Computed values

According to DFT (r2SCAN), NiMgCa₂Ba (#123) has a size of the Mg NMR quadrupolar coupling C_Q of 12.9 MHz, a frequency of the uppermost Mg NQR line of 3.87 MHz, a V_zz at the Ni nucleus of -4.44 ×10²¹ V/m², an EFG asymmetry (Ni) of 0.00, a size of the Ni NMR quadrupolar coupling C_Q of 17.4 MHz and a frequency of the uppermost Ni NQR line of 8.69 MHz.